Computed values

* N_O in orthorhombic Hf0.5Zr0.5O2 between TiN(111) electrodes with 5.6 extra O per nm², 1.3 Å from the terminating plane of the electrode at interface 2, local bonding 3 Ti + 1 Zr, density per area 6.3×10¹³ cm⁻²: GGA-PBEsol (remark: one site in one model; not checked against measurements) formation energy at the electrode's Fermi level (against N2 molecules and O2 molecules) 2.21 eV
* V_O in TiN(001)/m-HfO2(010)/TiN(001) with 3.7 additional O/nm², distance to the outermost electrode plane 4.3 Å, interface 1, in HfO2 (monoclinic), coordination 4 Hf, sheet density 9.4×10¹³ cm⁻²: r²SCAN (remark: one site in one model; includes a wider rearrangement of the stack; not checked against measurements) formation energy at the electrode's Fermi level (against O2 molecules) 5.37 eV, scavenging energy to move this site's O into the electrode (negative if favourable) (on an inner site of the electrode's N, which is pushed towards the interface or into it) 6.29 eV, scavenging energy to move this site's O into the electrode (negative if favourable) (in a vacancy of N that the electrode already has) 1.02 eV, energy to move this site's O to the nearer interface (negative if favourable) 3.05 eV